Computed values

Within DFT (PBEsol), HfTeF$_2$ (space group P4/mmm, #123) (remark: doubtful) is found to have a mean bond length at the F site for 2-fold coordination of 2.051 Å.